DFT results

## interstitial In near the a-Al2O3/a-InGaZn4O7 interface, 4.5 Å into the amorphous Al2O3 from interface 2, bonded to 6 O at charge +3, bonded to 1 Al + 1 O at charge +1
r2SCAN results
remark: one site in one model; shallow levels aren't counted
stable charge q between the valence and conduction band edges of a-InGaZn4O7: 3 e